Simulation summary

LAK on r²SCAN geometries gives a Zn atom (bonded to 4 O; 3.76 Å from the defect) at an O vacancy (charge +2; the missing O was bonded to 2 In and 2 Zn; nearest metals Zn at 2.2 Å, In at 2.5 Å, Zn at 2.6 Å, In at 2.6 Å and Zn at 3.3 Å) in a-InZnO (In:Zn = 1:2) (remark: such values missed their lab check; a learned potential made the glass) a C_Q (e²qQ/h) of ⁶⁷Zn of 17.1 MHz. r²SCAN gives a Zn atom (neighbours O at 1.90, 1.94 and 2.01 Å; H at 1.80 Å; nearest metal Zn at 2.83 Å; 1.8 Å from the defect) at an O vacancy holding one H (charge +1; as H on metal; the missing O was bonded to 1 In and 3 Zn; nearest metals In at 2.0 Å, Zn at 2.1 Å, Zn at 2.3 Å, Zn at 3.1 Å and Zn at 3.2 Å) in a-InZnO (In:Zn = 1:5) (remark: such values missed their lab check; a learned potential made the glass) a C_Q (e²qQ/h) of ⁶⁷Zn of -22.9 MHz and a ηQ of 0.46. HSE06 on r²SCAN geometries predicts that a Zn atom (bonded to 4 O; to 5 O without the defect; 2.44 Å from the defect) at interstitial H (charge -1; as H on metal; nearest metals Zn at 1.6 Å, Zn at 1.7 Å, Zn at 2.4 Å, Zn at 2.4 Å and Zn at 3.0 Å) in a-GaZnO (Ga:Zn = 1:5) (remark: such values missed their lab check; a learned potential made the glass; usually not the lowest form at this charge) has a C_Q (e²qQ/h) of ⁶⁷Zn of 26.7 MHz. r²SCAN with semicore states gives a Zn atom (bonded to 4 O at 1.86 to 2.12 Å) in amorphous In-Ga-Zn oxide (In:Ga:Zn = 1:1:4) (defect-free, quenched sample 6) (remark: such values missed their lab check; a learned potential made the glass) a C_Q (e²qQ/h) of ⁶⁷Zn of -27.9 MHz. r²SCAN gives a Zn atom (bonded to 4 O; 3.23 Å from the defect) at an O vacancy with one H 2.7 Å away (charge -1; as H on metal; the missing O was bonded to 2 In and 1 Zn; the metals nearest to the vacant site are Zn at 1.7 Å, In at 1.7 Å, In at 2.3 Å, Zn at 3.2 Å and In at 3.3 Å) in low-density amorphous InGaZnO4 (5.53 g/cm³) (remark: such values missed their lab check; a learned potential made the glass; metals trap two of the electrons, and in HSE06 such forms are almost never as stable as charge +1) a C_Q (e²qQ/h) of ⁶⁷Zn of -14.6 MHz and a ηQ of 0.51. LAK on r²SCAN geometries gives a Zn atom (bonded to 4 O; to 5 O without the defect; 2.27 Å from the defect) at an O vacancy holding one H (charge +1; as H on metal; the missing O was bonded to 1 Ga and 3 Zn; nearest metals Zn at 1.7 Å, Zn at 2.3 Å, Zn at 2.5 Å, Zn at 2.6 Å and Ga at 3.3 Å) in a-GaZnO (Ga:Zn = 1:2) (remark: such values missed their lab check; a learned potential made the glass; includes a lasting rearrangement of the glass) a C_Q (e²qQ/h) of ⁶⁷Zn of 17.1 MHz. LAK on r²SCAN geometries gives a Zn atom (bonded to 4 O; 3.08 Å from the defect) at an O vacancy (charge 0; the missing O was bonded to 3 Ga; nearest metals Ga at 1.4 Å, Ga at 1.6 Å, Ga at 2.0 Å, Ga at 2.8 Å and Zn at 3.1 Å) in a-GaZnO (Ga:Zn = 5:1) (remark: such values missed their lab check; a learned potential made the glass) a C_Q (e²qQ/h) of ⁶⁷Zn of -26.2 MHz. HSE06 on r²SCAN geometries predicts that a Zn atom (bonded to 4 O; 3.36 Å from the defect) at an O vacancy holding two H (charge +2; as one H on metal and a hydroxyl; the missing O was bonded to 3 In; nearest metals In at 1.9 Å, In at 2.3 Å, In at 2.7 Å, Zn at 3.3 Å and Zn at 3.4 Å) in a-InZnO (In:Zn = 1:1) (remark: such values missed their lab check; a learned potential made the glass; includes a lasting rearrangement of the glass) has a C_Q (e²qQ/h) of ⁶⁷Zn of 22.6 MHz. LAK on r²SCAN geometries predicts that a Zn atom (bonded to 5 O at 1.89 to 2.27 Å) in amorphous In-Zn oxide (In:Zn = 2:1) (defect-free, quenched sample 6) (remark: such values missed their lab check; a learned potential made the glass) has a C_Q (e²qQ/h) of ⁶⁷Zn of -28.4 MHz. LAK on r²SCAN geometries gives a Zn atom (bonded to 4 O at 1.95 to 2.01 Å) in a-InGaZnO (In:Ga:Zn = 1:3:6) (defect-free quenched configuration #6) (remark: such values missed their lab check; a learned potential made the glass) a C_Q (e²qQ/h) of ⁶⁷Zn of -10.3 MHz. HSE06 on r²SCAN geometries gives a Zn atom (bonded to 4 O; 3.94 Å from the defect) at an O vacancy holding one H (charge +1; as H on metal; the missing O was bonded to 3 In and 1 Ga; nearest metals In at 2.3 Å, In at 2.4 Å, Ga at 2.4 Å, In at 2.5 Å and Ga at 2.8 Å) in amorphous In-Ga-Zn oxide (In:Ga:Zn = 2:3:1) (remark: such values missed their lab check; a learned potential made the glass) a C_Q (e²qQ/h) of ⁶⁷Zn of 22.4 MHz.